First-principles data

formula  case  method  result
gaseous Te(NEt2)(OH)  name: (diethylamido)(hydroxo)tellurium  ωB97M-V//ωB97X-D3(BJ)  Te 5p character of the excess-electron orbital in the relaxed anion 58 %; N 2p character of the excess-electron orbital in the relaxed anion 19 %; O 2p character of the excess-electron orbital in the relaxed anion 13 %; H 1s character of the excess-electron orbital in the relaxed anion 4 %; root-mean-square radius of the excess electron's orbital at the optimized anion geometry 2.0 Å
gaseous TeCl(NHtBu)  name: (tert-butylamido)chlorotellurium  ωB97M-V//ωB97X-D3(BJ)  Te 5p character of the excess-electron orbital in the relaxed anion 66 %; N 2p character of the excess-electron orbital in the relaxed anion 17 %; Cl 3p character of the excess-electron orbital in the relaxed anion 12 %; root-mean-square radius of the excess electron's orbital at the optimized anion geometry 2.0 Å